gaseous SiH2BrI (name: bromoiodosilane) was studied in CCSD(T)//ωB97X-D3(BJ), where its IP_vert equals 9.92 eV and its adiabatic ionisation energy equals 9.72 eV. A Ga atom (bonded to 4 O; 3.19 Å from the defect) at an O vacancy holding one H (charge -1; as H on metal; the missing O was bonded to 2 In and 1 Zn; nearest metals Zn at 1.8 Å, In at 2.3 Å, In at 2.3 Å, Ga at 3.2 Å and Ga at 3.7 Å) in amorphous InGaZnO4 of low density (4.75 g/cm³) was studied in DFT (r2SCAN) (remark: not checked against measurements; a learned potential made the glass; metals trap two of the electrons, and in HSE06 such forms are almost never as stable as charge +1; without the cell's charged background, about 0.2 eV higher per unit of positive charge; with the core hole its sign may differ), where its initial-state chemical shift of the Ga 1s binding energy from its mean in the defect-free film equals 0.20 eV and its defect-induced initial-state shift in the Ga 1s binding energy of the same atom equals -0.13 eV. the polar Pca2₁ phase of Hf₀.₅Zr₀.₅O₂ with 12.5 cat.% Gd and 12.5 cat.% Nb (stress-free, one quasi-random Hf12Zr12Gd4Nb4O64 cell) was studied in r2SCAN+rVV10 (remark: not checked against measurements), where its average high-frequency dielectric constant ε∞ equals 5.03. Within DFT (r2SCAN), (Zn, Hf)-codoped w-GaN with Zn on 12.5% and Hf on 12.5% of cation sites (stress-free, one quasi-random Ga36Zn6Hf6N48 cell) (remark: not checked against measurements) is found to have a stiffened longitudinal acoustic velocity along c of 6.75 km s⁻¹. Within transition-state theory on ωB97M-V//r2SCAN+rVV10 with a CCSD(T) cluster correction, the etch step (*Si)SiH2(OH) + HF(g) + H2O(g) → *SiH + H2O(g) + SiH2F(OH)(g) (HF breaking the last Si-Si back bond, with H2O as the proton's relay) on Si(111) with one H bonded to every outermost Si atom (1.15 nm² cell) (remark: r2SCAN+rVV10 missed its lab check on barriers) is found to have a log10 k (k in s⁻¹) at 25 °C, starting from the adsorbed state of -14.5, a log10 k (k in s⁻¹) at 250 °C, starting from the adsorbed state of -3.7 and a log10 k (k in s⁻¹) at 600 °C, starting from the adsorbed state of 2.0. Si–Si acid hydrolysis of Si(SiH₃)F₂-SiH₃ (silicon cluster model, aqueous, with H₃O⁺) (3 further explicit waters, etchant at 1 mol/L, an alternative to the lowest path found, associative path) was studied in r2SCAN-D4/SMD//B3LYP-D4 (remark: this method missed its lab check; probably too high, as the hydronium must stay beside the bond), where its Gibbs free energy barrier at 25 °C (largest rise from the reactants or any preceding minimum) equals 144.1 kJ/mol. The reaction O-H* + Ru(C6H6)(chd) → O-Ru(C6H6)(chd·H)* (Ru(C6H6)(chd) = (benzene)(1,3-cyclohexadiene)ruthenium) at a full inhibitor layer of bis(dimethylamino)dimethylsilane (bound by SiMe2(NMe2)2 + H* → SiC4H12N* + C2H7N; 2.1 per nm²) on amorphous SiO₂ surface with an OH density of 4.1 nm⁻² (1.45 nm² cell) was studied in ωB97M-V//r2SCAN+rVV10 (remark: not checked against measurements; one patch of a glass that a learned potential made; the slab has a lower form), where its ΔE‡ relative to the separated reactants equals 1.35 eV, its energy barrier with respect to the adsorbed state equals 2.29 eV, its shift of the transition-state energy by the inhibitor, inhibited less uninhibited surface, each at its best site equals 1.67 eV and its reaction energy to the adsorbed products, relative to the separated reactants equals 0.40 eV. Within r2SCAN on HSE06 geometries, a N atom occupying an O lattice site in cubic Y₂O₃ (charge 0, spin 1/2, about C1 symmetry, nucleus: N with 4 Y at 2.29 to 2.42 Å, part of the defect and with the most spin) is found to have a CQ(¹⁴N) of 6.37 MHz and a spin density integrated over the atom's Voronoi cell of 0.841 electrons.